First-principles data

We ran DFT (PBEsol) on antiperovskite La3InO (Pm-3m) and found that its density of states within about 0.2 eV of the Fermi energy is 0.605 states/eV per atom.
We ran r2SCAN meta-GGA on La2Pt3ZnSb4 (P-4m2) and found that its density of states within about 0.2 eV of the Fermi energy is 0.249 states/eV per atom.
We ran DFT (PBEsol) on FeCo (R-3m) (in the unit cell of FePt) and found that its density of states within about 0.2 eV of the Fermi energy is 1.269 states/eV per atom, its average v_F is 2.580 10⁵ m/s, its near-E_F spin polarization is -74.26 %, its largest atomic spin magnetic moment is 2.772 μ_B, its magnetocrystalline anisotropy energy (positive for an easy axis) is -0.294 meV/atom and its magnetocrystalline anisotropy energy density (positive for an easy axis) is -3.484 MJ/m³. In the lab, unstrained Fe0.5Co0.5 (alloy) shows a magnetic anisotropy constant of -0.0068 MJ/m³ (293 K, K1). In the lab, unstrained FeCo (CuZn type, Pm-3m) shows an ordered moment of 3 μB (for Fe, ordered state).
We ran vdW-DF-cx on BaMn2In2 (I4/mmm) and found that its density of states within about 0.2 eV of the Fermi energy is 1.100 states/eV per atom and its largest atomic spin magnetic moment is 3.712 μ_B.
We ran DFT-LDA on B2 VRu (under 4 GPa) and found that its density of states within about 0.2 eV of the Fermi energy is 1.625 states/eV per atom and its average v_F is 3.093 10⁵ m/s.
We ran r2SCAN meta-GGA on cubic SrVO3 ([110]–[001] shear strain: +6.75%) and found that its density of states within about 0.2 eV of the Fermi energy is 0.293 states/eV per atom, its near-E_F spin polarization is 92.15 %, its largest atomic spin magnetic moment is 0.881 μ_B, its energy relative to the unstrained structure is 20.32 meV/atom and its shear stress is 8.550 GPa.
We ran AM05 on Mo2S3 (P21/m) (+1.5% biaxial strain in the (001) plane) (remark: doubtful: the average over energy may be far from the value at the Fermi level itself, and can even change the other way) and found that its density of states within about 0.2 eV of the Fermi energy is 0.443 states/eV per atom.
We ran BLYP on Ba2SrInO (P4/mmm) and found that its density of states within about 0.2 eV of the Fermi energy is 0.733 states/eV per atom.